hybrid DFT (HSE06) run on Ti6RhCu (space group I4/mmm) finished: density of states within about 0.2 eV of the Fermi level = 0.654 states/eV per atom
DFT (PBEsol) run on Hf4AlC2Te (space group P-6m2), (11-20)-oriented surface, 8.4 Å film finished: density of states within about 0.2 eV of the Fermi level = 0.610 states/eV per atom
optB88-vdW run on MgIn2Ga (space group I-4m2), (110)-oriented surface, 4.4 Å film (remark: doubtful) finished: density of states within about 0.2 eV of the Fermi level = 0.488 states/eV per atom
DFT-LDA run on Mg2Sc3Ni2, (110)-cut slab, about 11 Å thick (on the ordered crystal's own axes), with In for the outermost Mg finished: density of states within about 0.2 eV of the Fermi level = 1.012 states/eV per atom, largest spin moment on one atom = 0.000 μB
DFT (PBEsol) run on PtAu2 (space group P-3m1), (0001)-oriented surface, 14.1 Å film finished: density of states within about 0.2 eV of the Fermi level = 0.437 states/eV per atom
hybrid DFT (HSE06) run on Pd4BiAs3 (space group Imm2), (100)-oriented surface, 9.7 Å film finished: density of states within about 0.2 eV of the Fermi level = 0.245 states/eV per atom
DFT (PBEsol) run on Cr2AlC (space group R-3m), (11-20) surface, 8.4 Å film finished: density of states within about 0.2 eV of the Fermi level = 0.832 states/eV per atom, spin polarisation near the Fermi level = 18.83 %, largest spin moment on one atom = 2.038 μB
hybrid DFT (HSE06) run on BaIr2Sn2 (space group P4/nmm), (100)-oriented surface, 6.8 Å film finished: density of states within about 0.2 eV of the Fermi level = 0.365 states/eV per atom
DFT (PBEsol) run on SrMgAl4 (space group P6/mmm), (10-10)-oriented surface, 8.0 Å film (remark: doubtful) finished: density of states within about 0.2 eV of the Fermi level = 0.518 states/eV per atom
DFT (PBEsol) run on LaZn3Al (space group I4mm), (100)-oriented surface, 4.3 Å film finished: density of states within about 0.2 eV of the Fermi level = 0.888 states/eV per atom
DFT (PBEsol) run on Y6N5F, (010)-cut slab, about 10 Å thick ({110} on the underlying cubic axes) finished: density of states within about 0.2 eV of the Fermi level = 0.267 states/eV per atom
DFT (r2SCAN) run on FePt4Pd4 (space group I4/mmm), (100) surface, 8.2 Å film finished: density of states within about 0.2 eV of the Fermi level = 0.889 states/eV per atom, spin polarisation near the Fermi level = -22.33 %, largest spin moment on one atom = 3.585 μB
HSE12 run on Sn5BiSe6 (space group C2/m), (010)-oriented surface, 18.6 Å film finished: density of states within about 0.2 eV of the Fermi level = 0.235 states/eV per atom
hybrid DFT (HSE06) run on V3Au2 (space group I4/mmm) finished: density of states within about 0.2 eV of the Fermi level = 0.532 states/eV per atom
hybrid DFT (HSE06) run on Sc3Rh2Ag (space group P4/mmm), (110)-oriented surface, 4.5 Å film (remark: doubtful) finished: density of states within about 0.2 eV of the Fermi level = 0.618 states/eV per atom
DFT (r2SCAN) run on WB4 (space group P6_3/mmc) finished: density of states within about 0.2 eV of the Fermi level = 0.094 states/eV per atom
rVV10 run on Na2TcI6 (space group R-3) finished: density of states within about 0.2 eV of the Fermi level = 1.218 states/eV per atom, shear modulus (Hill average) = 7.69 GPa, Young's modulus (Hill average) = 20.34 GPa, elastic constant C11 = 29.49 GPa, elastic constant C12 = 15.19 GPa, elastic constant C13 = 13.14 GPa
hybrid DFT (HSE06) run on RhCo (space group P-3m1) (remark: doubtful: the cells may be in different spin or electronic states, so their differences needn't come from the stated change) finished: density of states within about 0.2 eV of the Fermi level = 0.510 states/eV per atom, spin polarisation near the Fermi level = -20.04 %, largest spin moment on one atom = 2.192 μB
DFT (PBEsol) run on Ti4InGeC2 (space group P-6m2), (11-20)-oriented surface, 6.2 Å film finished: density of states within about 0.2 eV of the Fermi level = 0.717 states/eV per atom
DFT-LDA run on HgBi2 (space group P-3m1), (0001)-oriented surface, 10.7 Å film finished: density of states within about 0.2 eV of the Fermi level = 0.916 states/eV per atom
rMS-RPBEl run on Ta2Se (space group P4/nmm) finished: density of states within about 0.2 eV of the Fermi level = 0.635 states/eV per atom
DFT (PBEsol) run on Cu5Ge (space group C2/m), (100)-oriented surface, 7.6 Å film (remark: doubtful) finished: density of states within about 0.2 eV of the Fermi level = 0.279 states/eV per atom
hybrid DFT (HSE06) run on MnTe2 (space group P-3m1) finished: density of states within about 0.2 eV of the Fermi level = 0.340 states/eV per atom, spin polarisation near the Fermi level = 68.96 %, largest spin moment on one atom = 4.107 μB; vs experiment: MnTe2 (pyrite, Pa-3): ordered moment = 5 μB (for Mn)
DFT (r2SCAN) run on Pt2Ni (space group I4/mmm), (100)-oriented surface, 5.4 Å film finished: density of states within about 0.2 eV of the Fermi level = 0.856 states/eV per atom, spin polarisation near the Fermi level = -25.52 %, largest spin moment on one atom = 1.199 μB
DFT (PBEsol) run on RhZn2Ga (space group P2_1/m), (010)-oriented surface, 6.2 Å film finished: density of states within about 0.2 eV of the Fermi level = 0.523 states/eV per atom
DFT-LDA run on ordered Hf0.5Ti0.5Si2 (space group F222), (110)-oriented surface, 4.2 Å film finished: density of states within about 0.2 eV of the Fermi level = 0.445 states/eV per atom
DFT (r2SCAN) run on Ca3PtGa3Sn2 (space group P-62m), (10-10)-oriented surface, 6.2 Å film finished: density of states within about 0.2 eV of the Fermi level = 0.714 states/eV per atom
DFT (r2SCAN) run on Pt2Ni3Sn4 (space group P3m1), (11-20)-oriented surface, 8.3 Å film finished: density of states within about 0.2 eV of the Fermi level = 0.584 states/eV per atom
DFT (PBEsol) run on Ti4FeZn (space group P4/mmm), (110)-oriented surface, 6.2 Å film finished: density of states within about 0.2 eV of the Fermi level = 1.198 states/eV per atom, spin polarisation near the Fermi level = 25.05 %, largest spin moment on one atom = 0.644 μB
DFT (r2SCAN) run on TiTaNiAu (space group P4mm), (110)-oriented surface, 6.7 Å film finished: density of states within about 0.2 eV of the Fermi level = 0.803 states/eV per atom
hybrid DFT (HSE06) run on Nb11W (space group Immm), (001)-oriented surface, 4.9 Å film finished: density of states within about 0.2 eV of the Fermi level = 0.631 states/eV per atom
DFT (r2SCAN) run on L12 NbRh3, (311)-oriented surface, 7.0 Å film finished: density of states within about 0.2 eV of the Fermi level = 0.967 states/eV per atom